## the aqueous half-reaction [TeOF(OH)4]⁻ + 2 H⁺ + 2 e⁻ ⇌ [TeOF(OH)2]⁻ + 2 H2O
r2SCAN-D4/SMD//B3LYP-D4 with 12 explicit outer waters results
remark: the method's mean absolute error on like measurements is 0.30 V; a species may have a lower form
standard-state reduction potential referenced to SHE: 0.90 V

## the aqueous half-reaction [TeO2F3(OH)]²⁻ + 2 H⁺ + 2 e⁻ ⇌ [TeOF3(OH)]²⁻ + H2O
LC-ωPBE-D3(BJ)/SMD//B3LYP-D4 with no outer waters results
remark: the same calculation in ωB97M-V/SMD missed its lab check; the method's mean absolute error on like measurements is 0.44 V
standard-state reduction potential referenced to SHE: 0.99 V

## [Ni(HO₂)(H₂O₂)(O₂)(H₂O)₃]/[Ni(HO₂)₃(H₂O)₃]⁻ couple in aqueous solution, ligand, in any protonation state: peroxide
r2SCAN-D4/SMD//B3LYP-D4 with no outer waters and a literature proton hydration energy results
remark: the same calculation in ωB97M-V/SMD missed its lab check; the method's mean absolute error on like measurements is 0.26 V; a ligand is largely a radical, so the oxidation state is only formal
standard-state reduction potential referenced to SHE: 0.03 V

## aqueous [TiF₃(H₂O)₃]⁺/[TiF₃(H₂O)₃] redox couple
r2SCAN-D4/SMD//B3LYP-D4 with no outer waters and a literature proton hydration energy results
remark: the same calculation in ωB97M-V/SMD missed its lab check; the method's mean absolute error on like measurements is 0.26 V
standard-state reduction potential referenced to SHE: -0.44 V

## reduction [TiF₂(OH)₃(H₂O)]⁻ + e⁻ → [TiF₂(OH)₃(H₂O)]²⁻ in water
r2SCAN-D4/SMD//B3LYP-D4 with 12 explicit outer waters results
remark: the method's mean absolute error on like measurements is 0.30 V
standard-state reduction potential referenced to SHE: -1.39 V

## aqueous [WO₂F₃(OH)]²⁻/³⁻ couple
ωB97M-V/SMD//B3LYP-D4 with no outer waters and a literature proton hydration energy results
remark: this method missed its lab check; the method's mean absolute error on like measurements is 0.49 V
standard-state reduction potential referenced to SHE: -1.96 V

## [VOF₂(H₂O)₃]/[VF₂(OH)₂(H₂O)₂]⁻ couple in aqueous solution
LC-ωPBE-D3(BJ)/SMD//B3LYP-D4 with no outer waters and a literature proton hydration energy results
remark: the same calculation in ωB97M-V/SMD missed its lab check; the method's mean absolute error on like measurements is 0.44 V
standard-state reduction potential referenced to SHE: -0.21 V

## aqueous [WO₂Cl(OH)₂(H₂O)]⁻/[WOCl(OH)₄]²⁻ couple
ωB97M-V/SMD//B3LYP-D4 with 12 explicit outer waters results
remark: the method's mean absolute error on like measurements is 0.19 V
standard-state reduction potential referenced to SHE: -0.87 V

## the aqueous half-reaction [VO2F2(OH)]²⁻ + H⁺ + e⁻ ⇌ [VOF2(OH)2]²⁻
ωB97M-V/SMD//B3LYP-D4 with 12 explicit outer waters results
remark: the method's mean absolute error on like measurements is 0.19 V
standard-state reduction potential referenced to SHE: 1.02 V

## aqueous reduction [Cu(C₅H₇O₂)₂(H₂O)₂] + e⁻ → [Cu(C₅H₇O₂)₂]⁻ + 2 H₂O, ligand, in any protonation state: acetylacetonate
ωB97M-V/SMD//B3LYP-D4 with no outer waters and a literature proton hydration energy results
remark: this method missed its lab check; the method's mean absolute error on like measurements is 0.49 V
standard-state reduction potential referenced to SHE: -0.30 V

## the aqueous half-reaction [WOF3(OH)(H2O)]⁻ + e⁻ ⇌ [WF3(OH)3]²⁻
PBE0-D3(BJ)/SMD//B3LYP-D4 with no outer waters and a literature proton hydration energy results
remark: the same calculation in ωB97M-V/SMD missed its lab check; the method's mean absolute error on like measurements is 0.38 V
standard-state reduction potential referenced to SHE: -1.63 V

## 1e⁻/1H⁺ reduction of [WO₂F₃(OH)]²⁻ to [WOF₃(OH)₂]²⁻ in water
PBE0-D3(BJ)/SMD//B3LYP-D4 with 12 explicit outer waters results
remark: the method's mean absolute error on like measurements is 0.19 V
standard-state reduction potential referenced to SHE: -0.73 V